Calculated properties

Formula, Space group, Case, Method, Remark, Result
MgAl₂O₄, No. 227, spinel structure, r2SCAN, -, Bader charge of Mg (on the site beside 4 O) 1.66 e; Bader charge of O (on the site beside 3 Al and 1 Mg) -1.67 e; Bader charge of Al (on the site beside 6 O) 2.51 e
"Rb–Mo pair (neutral atoms, isolated)", -, "ΔE = E_pair − ΣE_atom, lowest electronic state identified", scalar-relativistic ωB97M-V, not checked against measurements, interaction energy (0.3 Å apart) 9620.9 eV; interaction energy (0.4 Å apart) 4533.6 eV; interaction energy (0.45 Å apart) 3279.5 eV; interaction energy (0.5 Å apart) 2339.8 eV; interaction energy (0.6 Å apart) 1278.3 eV; interaction energy (0.7 Å apart) 764.5 eV
fluorine substituting for oxygen in amorphous indium gallium zinc oxide (In:Ga:Zn = 1:3:2), -, "O site, original bond lengths Ga–O 1.79 Å, Zn–O 1.94 and 2.10 Å, In–O 2.41 Å", HISS, a learned potential made the glass; not checked against measurements; one site in one model, "reaction energy of filling the O vacancy (negative if favourable) (from ½F2, charge 0 when empty and +1 when filled, Fermi level at the conduction band minimum) -3.45 eV; reaction energy of filling the O vacancy (negative if favourable) (from ½F2, charge +2 when empty and +1 when filled, Fermi level at the conduction band minimum) -5.78 eV"
2H-AlN, -, "C in an interstitial position, defect charge +4, point group C3v", RPBE at r2SCAN's lattice, -, mean distance from C to 3 N neighbours (for the defect's C) 1.394 Å
the aqueous cleavage of the Ge-Ge bond of Ge(GeH3)F2-GeH3 (a cluster model of germanium) by HF, -, "3 further explicit waters, etchant at 1 mol/L, direct path with no adduct", r2SCAN-D4/SMD//B3LYP-D4, this method missed its lab check; ωB97M-V's barriers for Ge and SiGe are far above those from measured etch rates, "Gibbs energy barrier at 25 °C (largest rise from the reactants or any minimum reached first) 140.2 kJ/mol; log10 of the Eyring rate per bond in s⁻¹ (25 °C, 1 mol/L of etchant) -11.8"
m-HfO₂(-111) chlorinated to 9.2 Cl per nm², -, "reaction Hf(PEt3)* + PEt3(g) → Hf(PEt3)2* at a top Hf atom (originally bonded to 4 O and 3 Cl), 1.31 nm² surface cell", HSE06-D3(BJ)//r2SCAN+rVV10, not checked against measurements; a state may be metastable; crowded by its periodic images; includes the strain of a crowded layer; may include a rearrangement of the surface, reaction energy of the ligand's uptake -1.38 eV
gas-phase dissociative ionization e⁻ + SnMe(NH2)3 → Sn(NH2)3⁺ + CH3 + 2 e⁻, -, -, PBE0-D3(BJ)//ωB97X-D3(BJ), not checked against measurements; a structure keeps a stray imaginary mode, thermochemical threshold energy at 0 K 9.28 eV
amorphous Si3N4 with 4.3 NH2 and 4.3 NH per nm², -, "reaction Mo(CO)6 → MoC6O6(NH2)* (in which the surface's Si-N bond parts, with what it took from the surface in brackets) at a full inhibitor layer of HCOOH (bound by HCOOH + NH2* → CHO2* + NH3; 4.3 per nm²), less one molecule per cell,, 1.16 nm² cell", HSE06-D3(BJ)//r2SCAN+rVV10, not checked against measurements; an unconfirmed saddle; its edge-sharing tetrahedra may be unusually reactive; one patch of a glass that a learned potential made; the slab has a lower form, "transition-state energy (relative to the separated reactants) 0.56 eV; activation barrier (from the adsorbed state) 1.25 eV; shift of the transition-state energy by the inhibitor (inhibited less uninhibited surface, each at its best site) -0.32 eV"
"Hf₀.₅Zr₀.₅O₂:In (Pca2₁, 12.5% cation-site substitution, 3.12% of O sites vacant for charge balance)", -, "fully relaxed, single Hf₁₄Zr₁₄In₄O₆₂ SQS", r2SCAN+rVV10, -, volume per cation site 33.78 Å³; mean polar displacement of the anions from their fluorite sites 0.228 Å
cubic AlSb, -, "C substitutional on Al, charge state +1, free-carrier scattering neglected, defect concentration 1 × 10²⁰ cm⁻³, T = 300 K, RTA", HSE06 (partly with r2SCAN force constants) + T-matrix and Boltzmann transport, the same calculation in r2SCAN missed its lab check on dopants that give free carriers; the defect's scattering is probably a little low, phonon frequency (below which 50% of the heat is carried) 1.2 THz; phonon mean free path (below which 50% of the heat is carried) 650 nm
initially clean (100) surface of TiN after 8.4 N per nm² have each been replaced by 2 O, -, 0.71 nm² surface cell, RPBE//r2SCAN+rVV10, "a rebuilt layer, which a real surface needn't reach", work function 3.45 eV; change in work function from the unmodified surface 0.82 eV
amorphous Ga-Zn-O with Ga:Zn = 2:1, -, "O atom (bonded to 2 Ga and 1 Zn; 2.89 Å from the defect) at an O vacancy (charge 0; the missing O was bonded to 1 Ga and 2 Zn; nearest metals Zn at 1.3 Å, Ga at 1.8 Å, Zn at 2.8 Å, Ga at 3.0 Å and Zn at 3.1 Å)", r2SCAN, not checked against measurements; a learned potential made the glass; includes a lasting rearrangement of the glass; with the core hole its sign may differ, initial-state O 1s binding-energy shift (relative to its element's mean in the defect-free film) -0.52 eV; initial-state O 1s binding-energy shift (relative to the same atom without the defect) -0.12 eV
wurtzite GaN with Sc on 45.8% of the cation sites, -, "stress-free, one quasi-random Ga26Sc22N48 cell", LDA, the same calculation in r2SCAN+rVV10 missed its lab check, optical permittivity perpendicular to c 6.30; optical permittivity along c 6.56
"Me-amd* + SiI* formation from SiIN(C(CH₃)(NCH₃))(CH₃)* on (100)-oriented, Co/Si-terminated CoSi", -, "Me-amd: N,N'-dimethylacetamidinate", harmonic transition-state theory on r2SCAN+rVV10//rev-vdW-DF2, "the same calculation in rev-vdW-DF2 missed its lab check on barriers; close to its periodic image, so may depend on the cell's size; the slab's lower magnetic state isn't used", "log10 of the backward rate constant in s⁻¹ (300 °C, per site at unit coverages) 6.9"
amorphous In-Ga-Zn oxide (In:Ga:Zn = 2:1:1), -, "O atom (bonded to 2 In, 1 Ga and 1 Zn; to 1 In, 1 Ga and 1 Zn without the defect; 2.95 Å from the defect) at an O vacancy holding one H (charge -1; as H on metal; the missing O was bonded to 1 In, 1 Ga and 2 Zn; nearest metals In at 1.8 Å, Zn at 2.0 Å, Zn at 2.3 Å, Ga at 2.7 Å and Ga at 3.5 Å)", HSE06 on r2SCAN geometries, "such values missed their lab check; a learned potential made the glass; it may ionize in a larger cell; metals trap two of the electrons, and in HSE06 such forms are almost never as stable as charge +1", quadrupole coupling C_Q of ¹⁷O 3.05 MHz
amorphous 5:1:6 indium-gallium-zinc oxide, -, "14 O atoms (those within 4 Å of the defect) at an O vacancy holding one H (charge -1; as H on metal; the missing O was bonded to 4 In; nearest metals In at 1.7 Å, In at 2.2 Å, In at 2.3 Å, In at 2.6 Å and In at 3.7 Å)", r2SCAN, "not checked against measurements; a learned potential made the glass; it may ionize in a larger cell; metals trap two of the electrons, and in HSE06 such forms are almost never as stable as charge +1; without the cell's charged background, about 0.2 eV higher per unit of positive charge", mean initial-state O 1s binding-energy shift (relative to the same atoms without the defect) -0.03 eV
amorphous In-Zn-O with In:Zn = 1:3, -, "In atom (bonded to 5 O; 2.68 Å from the defect) at interstitial H (charge +1; as a hydroxyl; nearest metals Zn at 2.2 Å, Zn at 2.3 Å, In at 2.7 Å, In at 2.8 Å and Zn at 2.9 Å)", r2SCAN, "not checked against measurements; a learned potential made the glass; without the cell's charged background, about 0.2 eV higher per unit of positive charge; with the core hole its sign may differ", initial-state In 1s binding-energy shift (relative to its element's mean in the defect-free film) 0.22 eV; initial-state In 1s binding-energy shift (relative to the same atom without the defect) 0.09 eV
dissociative attachment process e + MnI(CO)₅ → I⁻ + Mn(CO)₅ in the gas phase, -, -, ωB97M-V//ωB97X-D3(BJ), not checked against measurements, thermochemical threshold energy at 0 K -0.55 eV
Ru(0001) (clean surface), -, "reaction RuCp2 → C10H9Ru* + H* (by C-H scission; RuCp2 = bis(cyclopentadienyl)ruthenium) at a full inhibitor layer of (dimethylamino)trimethylsilane (bound by SiMe3(NMe2) → SiC5H14N* + ½ H2; 1.9 per nm²), 1.57 nm² supercell", r2SCAN+rVV10, "an unconfirmed saddle; the inhibitors move aside, over an unknown barrier", Bader charge of the reacting C atom at the transition state -0.30 e; Bader charge of the reacting H atom at the transition state 0.01 e
the sublimation Ga2(dmap)2(Me)4(s) → Ga2(dmap)2(Me)4(g), -, "molecular crystal, space group P21/c, 4 formula units per primitive cell, hypothetical packing copied from the In analogue, an ordered model of a disordered crystal", r2SCAN-D4//rev-vdW-DF2, the same calculation in rev-vdW-DF2 missed its lab check on differences between like compounds, static sublimation energy (no vibrations) 111.0 kJ/mol; sublimation enthalpy at 298 K (estimated as the static energy minus 2RT) 106.0 kJ/mol; D4 dispersion part of the static sublimation energy 76.2 kJ/mol
process TiF₂(g) + e⁻ → TiF(g) + F⁺(g) + 2e⁻, -, -, r2SCAN-D4//ωB97X-D3(BJ), not checked against measurements, thermochemical threshold energy at 0 K 23.97 eV
4H-SiC, P63mc, "Mo on Si's site, on the quasi-cubic site of Si, net spin 2 μB at charge 0 and 3 μB at charge -1", DD-r2SCAN, the spin is unsure, transition level above valence band (0/-1) 3.25 eV; transition level below conduction band (0/-1) 0.25 eV
CH3CH(CH3)NCHCHNH adsorbed on Ni/Si-terminated NiSi(111), -, -, r2SCAN+rVV10//rev-vdW-DF2, the same calculation in rev-vdW-DF2 missed its lab check; the surface itself rearranges, "adsorption energy (negative if bound) -4.14 eV; formation energy (against CH4(g), NH3(g) and H2(g)) 3.24 eV"
"Ge(110), with one H on each top Ge atom", -, surface Ge atom (bonded to 4 Ge; 2.0 Å below the surface's top heavy atom; one of 12 alike), HSE06 ΔSCF on r2SCAN+rVV10 geometries, a 3p hole stands in for the 3d one, "core-level Ge 3d5/2 binding energy (from the vacuum level, calibrated to one measured line) 33.76 eV; core-level Ge 3d5/2 binding-energy shift (relative to the substrate's own line) 0.04 eV"
GaAl₇N₈, No. 8, "O substitutional on N, ordered alloy, Wyckoff 4b, NN: 3 Al + 1 Ga, d_avg = 1.90 Å", HSE06, a lower state may be missing; this method missed its lab check, highest stable charge 1 e; lowest stable charge -1 e
Si-terminated Mo₃Si(110) surface with one Si atom at 3.2 Å depth replaced by Ga, -, -, rev-vdW-DF2, this method missed its lab check on pure metals, "substitution energy (Ga taken from gaseous GaH3 minus 3/2 H2, Si returned to solid Si) -0.97 eV"
gaseous Rh(NH2)(OAc)2, -, name: bis(acetato)(amido)rhodium, ωB97M-V//ωB97X-D3(BJ), -, change in the cation's energy on relaxing from the neutral's geometry -0.65 eV; change in the anion's energy on relaxing from the neutral's geometry (the anion is rearranged) -1.10 eV
fluorinated m-HfO₂(-111) with 18.3 F/nm², -, "reaction Hf(hfac)4* → Hf vacancy + Hf(hfac)4(g) at a top Hf atom (originally bonded to already come out onto the surface, 6.3 Å from its site, and has 6 F), surface: rebuilt, cell area: 1.31 nm²", ωB97M-V//r2SCAN+rVV10, "not checked against measurements; crowded by its periodic images; the surface has many rebuilt forms, and lower ones may exist; the surface is metastable, as it has a lower form", desorption energy of the etch product 3.13 eV
zinc-blende SiGe, -, "H-vacancy pair (Hᵢ–V_Si), an ordered alloy, charge 0, Cs symmetry, local vibrational mode: the highest of 3, mainly a stretch of Ge-H", HSE06 at r2SCAN's lattice, -, "harmonic wavenumber (64-site cell, one k-point) 2011 cm-1"
VOF₃ → VOF₂ + F (gas phase), -, -, r2SCAN-D4//ωB97X-D3(BJ), not checked against measurements, bond dissociation energy at 0 K 5.37 eV
gas-phase reaction Ni(dmae)2 → Ni(dmae) + dmae, -, dmae: 2-dimethylaminoethoxo, a collision-limit estimate on r2SCAN-D4//PBE0-D3(BJ), not checked against measurements; a ground state's spin is unsure, log10 of an upper bound on the high-pressure rate constant in s⁻¹ (200 °C) -24.7; log10 of an upper bound on the high-pressure rate constant in s⁻¹ (300 °C) -16.5; log10 of an upper bound on the high-pressure rate constant in s⁻¹ (400 °C) -10.7
amorphous In₂O₃, -, "O atom (bonded to 4 In at 2.15 to 2.26 Å), quenched structure 2, no defects", HSE06 on r2SCAN geometries, such values missed their lab check; a learned potential made the glass, quadrupole coupling C_Q of ¹⁷O -2.69 MHz